Task: estimate the HSE06-D3(BJ)//r²SCAN+rVV10 result for the etch step (*Si)2(*SiCl)SiCl → the surface without it + SiCl2(g) (SiCl2 leaving, with its neighbour's Cl; biaxially strained by -2%) on Si(100)-(2×1), with one Cl on each dimer atom (1.14 nm² cell) (remark: its k-points omit Γ, so the gap may be too wide).
Answer: computed HOMO–LUMO gap of the thin slab before the step, including surface states 1.89 eV, slab HOMO energy vs. vacuum before the reaction step -6.31 eV and energy of the lowest unoccupied state of the initial slab, referenced to vacuum -4.42 eV